Simulation summary

compound, system, theory, remark, result
Fe (110)/CaZrO3 (001) stack, -, r2SCAN+rVV10, this method failed a lab check: a work of adhesion's change between two substrates, work of separation 1.73 J/m²; work of adhesion (at most twice the metal's surface energy) 1.73 J/m²; contact angle 113 degrees
cubic GaP (110)/tetragonal CuAlS2 (110) junction, -, HSE06, not checked against measurements, valence offset (film less substrate) 0.55 eV; conduction offset (film less substrate) -0.36 eV
substitutional Mg on the In site at the TiN(001)/InP(001) interface, 1.43×10¹⁴ per cm², r2SCAN, a nearly equal site gives another shift; the Fermi level reaches a band edge; a lone dopant may differ; an idealized interface; this method failed its lab check on Si and Ge, shift of the electron barrier (doped less clean) 0.70 eV
cubic BAs (110)/orthorhombic BaGeO3 (001) junction, -, r2SCAN+rVV10 with HSE06 band edges, -, valence offset (film less substrate) 3.36 eV; conduction offset (film less substrate) -0.39 eV